HSE06 hybrid DFT predicts that Rb3YPu2Se6 (C2/m) has a computed band-gap energy of 2.51 eV.

HSE06 hybrid DFT gives FrNa4Hg3F12 (Im-3) a computed band-gap energy of 0.00 eV.

HSE06 hybrid DFT predicts that YSc3Te6 (P2_1/m) has a computed band-gap energy of 0.63 eV.

HSE06 hybrid DFT gives LaIrO3 (Pnma) a computed band-gap energy of 2.30 eV.

HSE06 hybrid DFT gives Ag3CrBr2F6 (P-1) a computed band-gap energy of 0.00 eV.

HSE06 hybrid DFT predicts that RbIn2TiBr6 (P-1) has a computed band-gap energy of 2.20 eV.

HSE06 hybrid DFT gives AgC3O4N (Pbca) a computed band-gap energy of 2.46 eV.

HSE06 hybrid DFT predicts that C16H14FeN6S4 (P-1) has a computed band-gap energy of 2.29 eV.

HSE06 hybrid DFT gives PrYCu2O4 (P-3m1) (remark: 4f levels left out) a computed band-gap energy of 3.82 eV.

r2SCAN meta-GGA gives TiFe2B4 (Immm) a computed band-gap energy of 0.00 eV.

HSE06 hybrid DFT gives FrKH2 (R-3m) a computed band-gap energy of 3.06 eV.

HSE06 hybrid DFT predicts that LaMnOTe2 (C2/m) has a computed band-gap energy of 0.00 eV.

HSE06 hybrid DFT gives Y6C2Te3Se (C2/m) a computed band-gap energy of 0.00 eV.

HSE06 hybrid DFT predicts that Tl2VTe3O12 (R-3m) has a computed band-gap energy of 2.51 eV.

r2SCAN meta-GGA gives Ba2NbOS3 (Immm) a computed band-gap energy of 0.00 eV.

HSE06 hybrid DFT gives calcite-type AlBO3 (R-3c) a computed band-gap energy of 7.94 eV.

r2SCAN meta-GGA predicts that YIr3Ge2 (P6/mmm) has a computed band-gap energy of 0.00 eV.

r²SCAN+rVV10 predicts that Bi2SeI (R-3m) has a computed band-gap energy of 0.00 eV.

r²SCAN+rVV10 predicts that CsAcCdTe3 (Cmcm) has a computed band-gap energy of 2.08 eV.

HSE06 hybrid DFT gives La2(SO4)3 (C2/c) a computed band-gap energy of 7.41 eV.

r2SCAN meta-GGA gives Hf3ZrN (Cm) a computed band-gap energy of 0.00 eV.

HSE06 hybrid DFT gives Cs2CaThS4 (P2/m) a computed band-gap energy of 2.97 eV.

HSE06 hybrid DFT predicts that Ni8PdPt6 (C2/m) has a computed band-gap energy of 0.00 eV.

HSE06 hybrid DFT gives Ba4BiP2 (I-42d) a computed band-gap energy of 0.00 eV.

HSE06 hybrid DFT gives Rb4In2S5 (P-1) a computed band-gap energy of 3.15 eV.

HSE06 hybrid DFT predicts that C14H32I4P2Se2 (P-1) has a computed band-gap energy of 2.70 eV.

GW (G0W0@r²SCAN) predicts that CdZnTeSe (I212121) has a computed band-gap energy of 1.86 eV.

HSE06 hybrid DFT predicts that CaMo2O4 (Fd-3m) has a computed band-gap energy of 2.93 eV.

HSE06 hybrid DFT predicts that SrYMnSe4 (P21/m) has a computed band-gap energy of 0.95 eV.

HSE06 hybrid DFT predicts that Ba2MnPuS5 (Cmc21) has a computed band-gap energy of 1.26 eV.

r2SCAN meta-GGA predicts that MoFe11C4 (P1) has a computed band-gap energy of 0.00 eV.

HSE06 hybrid DFT predicts that Cr2TiTe4 (C2/m) has a computed band-gap energy of 0.00 eV.